crystal, symmetry, case, method, remark, result
Rh, Fm-3m, substitutional phosphorus dopant (P_Rh), PBEsol, not checked against measurements, formation energy relative to that of P's most stable site 0.00 eV
CoSi, P213, P on Si's site, RPBE, not checked against measurements, "formation energy relative to that of P's most stable site (extreme Co-rich limit, where a native defect costs no energy) 0.00 eV; formation energy relative to that of P's most stable site (extreme Si-rich limit, where a native defect costs no energy) 0.00 eV; formation energy relative to that of P's most stable site (chemical potentials midway between their two extremes) 0.00 eV"
WSi₂, I4/mmm, interstitial phosphorus atom (Pᵢ), PBEsol, not checked against measurements; a host atom left its site as it relaxed; may not be converged with the cell's size, "formation energy relative to that of P's most stable site (extreme W-rich limit, where a native defect costs no energy) 7.56 eV; formation energy relative to that of P's most stable site (extreme Si-rich limit, where a native defect costs no energy) 4.93 eV; formation energy relative to that of P's most stable site (chemical potentials midway between their two extremes) 6.24 eV"
Al₃Sc, Pm-3m, interstitial phosphorus atom (Pᵢ), PBEsol, not checked against measurements; a host atom left its site as it relaxed; may not be converged with the cell's size, "formation energy relative to that of P's most stable site (extreme Al-rich limit, where a native defect costs no energy) 1.51 eV; formation energy relative to that of P's most stable site (extreme Sc-rich limit, where a native defect costs no energy) 2.31 eV; formation energy relative to that of P's most stable site (chemical potentials midway between their two extremes) 1.88 eV"